First-principles data

[DFT (PBEsol)] Hf3Zr2N4 in C2/m, -1.2% biaxial strain in the (001) plane: calculated band gap = 0.00 eV
[WC] Ti-Ni-Zn compound TiNiZn5 in #123, +2.4% biaxial strain in (001), no Poisson relaxation: density of states within about 0.2 eV of the Fermi level = 0.474 states/eV per atom